First-principles data

Mg_i in amorphous GeO₂, +2 charge state, average over supercells by DFT-r2SCAN (remark: a learned potential made the glass) → Bader charge of Mg at the start of migration 1.78 e, net spin moment at the initial site of the migration path 0 μ_B, distance from Mg to its nearest atom at the start of migration 2.01 Å, strain energy of the glass in the initial state of migration 1.75 eV
a free-standing (010) film of 6 cation layers cut from monoclinic (P21/c) ZrO2, with 2 × (O replaced by NH) on each face per 27 Å² cell by r2SCAN+rVV10 (remark: not checked against measurements) → ⟨dM–N⟩ for surface μ_4-N 2.18 Å, mean net Bader charge of surface N coordinated to 4 metal atoms -1.70 e, average M–NH₂ bond length for surface NH₂ coordinated to 2 cations 2.31 Å, mean net Bader charge of NH₂ bridging 2 cations at the surface -0.66 e, ⟨dM–O⟩ for surface μ_2-O 2.00 Å, mean net Bader charge of surface O coordinated to 2 metal atoms -1.28 e
amorphous In-Ga-Zn-O (In:Ga:Zn = 1:3:2), Ga atom (bonded to 4 O; 3.10 Å from the defect) at an O vacancy holding one H (charge +1; as H on metal; the missing O was bonded to 1 In, 1 Ga and 1 Zn; nearest metals Zn at 1.7 Å, Ga at 2.0 Å, In at 2.6 Å, Ga at 3.1 Å and Ga at 3.2 Å) by DFT-r2SCAN (remark: not checked against measurements; a learned potential made the glass; without the cell's charged background, about 0.2 eV higher per unit of positive charge; with the core hole its sign may differ) → Ga 1s XPS binding energy shift (initial-state approximation) referenced to the mean of all Ga sites in the defect-free film 0.28 eV, change in the atom's initial-state Ga 1s binding energy on introducing the defect 0.12 eV
CuAl2-type AgIn₂, r2SCAN-relaxed structure by LAK → resistivity–mean free path product for transport along a, constant-λ approximation 9.65 ×10⁻¹⁶ Ω m², ρλ along the c axis at constant λ 9.38 ×10⁻¹⁶ Ω m², ρ·λ (constant-MFP model, with ρ taken as 3/Tr σ) 9.56 ×10⁻¹⁶ Ω m²
gas-phase protolysis IrCp(CO)2 + HI → IrI(CO)2 + CpH by r2SCAN-D4//ωB97X-D3(BJ) (remark: the same calculation in ωB97M-V missed its lab check on transition metals' reaction enthalpies) → heat of reaction ΔH at 298 K 65.6 kJ/mol
substitutional N on the O site in amorphous Ga-Zn-O (Ga:Zn = 1:1), Fermi level at the conduction band edge, reference states ½N₂ and ½O₂, oxygen site with original nearest neighbors Ga (1.91 Å) and Zn (1.98, 2.00, 2.02 Å) by DFT-HSE06 (remark: a learned potential made the glass; not checked against measurements, and a related check on crystals missed; a single hole may be bound too weakly; one site in one model) → energy of formation for charge state 0 4.88 eV
gas-phase dissociative ionization e⁻ + AcOMe → CH3OC(O)CH2 + H⁺ + 2 e⁻, parent molecule: methyl acetate by PBE0-D3(BJ)//ωB97X-D3(BJ) → 0 K thermochemical limit for the reaction 17.67 eV
Co at the Cu(111)/TaN(0001) coincidence interface with N-terminated WC-type TaN, area per solute 0.66 nm², supercell with 4:3 surface cells, rotation angle 30°, in-plane strains in TaN of -0.6% and -0.6% by DFT-PBEsol (remark: not checked against measurements; an idealized interface, with no sites tried inside the TaN) → min E_seg vs. substitutional solute in bulk Cu (E_seg < 0: segregation favored) -0.48 eV